Crystal; Symmetry; Method; Lattice constant a [Å]; Unit-cell parameter b [Å]; Length of lattice vector c [Å]; Mass density [g cm⁻³]; avg. NN distance rNN [Å]; β angle of the conventional unit cell [degrees]
PdTaNbS6; Cm; r2SCAN+D3(BJ); 11.81; 3.274; 9.944; 5.480; 2.398; 115.5